crystal  case  method  remark  result
clean NiAl(110) surface  N atom (in N2; bonded to N, and to Ni of the surface) of reacted N2O (split into N2 (on Ni) and O (on Al and Ni)), coverage 1.08 per nm²  RPBE ΔSCF on r2SCAN+rVV10 geometries  not checked against measurements; other products may be lower  N 1s BE shift vs. N bound to N in N2O(g), with the adsorbate-free surface's work function added -3.21 eV
amorphous Ga2O3 (a-Ga2O3)  Ga atom (bonded to 4 O at 1.82 to 1.89 Å) (the lower in coupling of 2 such), defect-free, quenched sample 3  r2SCAN with semicore states  such values missed their lab check; a learned potential made the glass  NQCC C_Q for Ga-71 -19.3 MHz
bare Mo(110)  ordered monolayer of the sulfonic acid C8H18O3S (R-SO3H → RSO3* + ½ H2, R = octyl), 4.77 molecules per nm², 1 per cell  rev-vdW-DF2  this kind of calculation missed its lab check; such changes were mostly too negative  work function change upon coating -3.09 eV
bare monoclinic ZrO2(-111)  surface Zr atom (bonded to 6 O, and to Cl of the adsorbate; 1.3 Å below the adsorbate-free surface's top heavy atom; one of 3 alike) beside reacted SiH2Cl2 (split into ClH2Si (on O and Zr) and Cl (on Zr)), coverage 0.75 per nm²  PBEsol ΔSCF on r2SCAN+rVV10 geometries  its lab check passed, but had no case like this; its calibration, in a metal, may not carry over; other products may be lower; less sure for a transition metal in a compound  Zr 3d5/2 binding energy (referenced to the vacuum level of the adsorbate-free surface, calibrated to one measured line) 186.48 eV
H_i near the interface of Al0.25Ga0.75N grown pseudomorphically on GaN(0001)  2.5 Å into the Al0.25Ga0.75N from interface 1, the Ga face, (0001), of GaN against Al0.25Ga0.75N, bonded to 1 N at charge +1, bonded to 3 Ga at charge -1, Fermi level at the VBM of GaN, against H2 molecules  HSE  one site in one model; not checked against measurements  defect formation energy in charge state +1 -0.58 eV; defect formation energy in charge state 0 3.00 eV; defect formation energy in charge state -1 4.91 eV
β-Si3N4(0001) with 6.0 NH2 and 6.0 NH per nm²  reaction N-H* + N-HfCl3* → (N)2HfCl2* + HCl (later ligand exchange; following N-H* + HfCl4 → N-HfCl3* + HCl; the grafted Hf is bonded to one N and three NH2 of the surface), 1.50 nm² cell  transition-state theory on rev-vdW-DF2//r2SCAN+rVV10  r2SCAN+rVV10 missed its lab check on barriers; the products lie above the transition state  log10(k/s⁻¹) at 100 °C 0.3; log10(k/s⁻¹) at 200 °C 3.3; log10(k/s⁻¹) at 300 °C 5.2; log10(k/s⁻¹) at 400 °C 6.6
the gas-phase dissociation AlF3(SMe2) → AlF2(SMe2) + F  -  B2GP-PLYP-D3(BJ)//ωB97X-D3(BJ)  not checked against measurements  bond cleavage energy at 0 K 7.00 eV
F-covered Ge(111)  reaction H2(g) + F* → H* + HF(g) (exchange with a surface group; the two bonds swap partners) at a surface Ge atom, 1.25 nm² cell  transition-state theory on r2SCAN+rVV10  not checked against measurements  log10 of the number of barrier crossings per second per free site from the gas at 1 Torr, 300 °C -9.6; log10 of the number of barrier crossings per second per free site from the gas at 1 Torr, 400 °C -7.6; log10 of the number of barrier crossings per second per free site from the gas at 1 Torr, 500 °C -6.1